Computed values

Calculations on La2RuI (lanthanum ruthenium iodide) (R-3m, rhombohedral) with r2SCAN+rVV10 yield a calculated band gap of 0.00 eV.

With at 1550 nm, r2SCAN carried to HSE06's gap by Miller's rule, we obtain for Ba2TiO3(TeO3) (R3m) (wavelength: 1550) a largest phase-matched effective d at 1550 nm of 4.42 pm/V, a phase-matched d²/n³ at 1550 nm of 1.93 pm²/V², a powder's d at 1550 nm of 9.35 pm/V and a d for like polarisations at 1550 nm in the best direction of 14.77 pm/V.

Calculations on Ba2 Mg2 O12 Sb2 W1 (P312, trigonal) with HSE yield a calculated least direct gap of 4.22 eV.

Calculations on As1 Ba1 Co2 Ge1 (I4mm, tetragonal) with r²SCAN yield a net moment of 0.00 μB/atom.

Calculations on YI3 (Cmcm) with r2SCAN+rVV10 yield a bulk modulus of 20 GPa.

Calculations on K2AgNbO4 (potassium silver niobium oxide) (Amm2, orthorhombic) with r²SCAN yield a density of 4.41 g/cm³, an energy above competing phases of 27 meV/atom and a cohesive energy of 4.86 eV/atom.

Calculations on K2CuP (potassium copper phosphide) (Cmcm, orthorhombic) with r2SCAN, of the electrons alone, at long wavelengths yield a birefringence of 0.580 and a refractive index of 2.406.

With r2SCAN+rVV10, we obtain for Al1 Na1 O4 Si1 (Pna21, orthorhombic) a calculated band gap of 5.31 eV.